DFT results

HSE gives H_i-N_O in periclase (MgO) (charge state -1, total spin 1/2, point group approx. Cs) (remark: this charge is never the stable one) an integrated spin density summed over all H sites of 0.51 electrons, an integrated spin density summed over all Mg sites of 0.02 electrons, an integrated spin density summed over all N sites of 0.00 electrons and an integrated spin density summed over all O sites of 0.47 electrons. DD-PBE0 on HSE06 geometries predicts that W on Hf's site next to interstitial H in HfZrO4 (Pc) (polar orthorhombic phase, Hf and Zr in alternate (001) planes, charge -2, spin 1/2, about C1 symmetry) has an integrated spin density summed over all H sites of 0.03 electrons, an integrated spin density summed over all Hf sites of 0.00 electrons, an integrated spin density summed over all O sites of 0.18 electrons, an integrated spin density summed over all W sites of 0.78 electrons and an integrated spin density summed over all Zr sites of 0.01 electrons. DD-PBE0 on HSE06 geometries predicts that H_i-Y_Hf in zircon-type HfSiO4 (charge state +1, total spin 1/2, approximate point group C1) has an integrated spin density summed over all H sites of 0.00 electrons, an integrated spin density summed over all Hf sites of -0.02 electrons, an integrated spin density summed over all O sites of 1.03 electrons, an integrated spin density summed over all Si sites of -0.01 electrons and an integrated spin density summed over all Y sites of 0.00 electrons.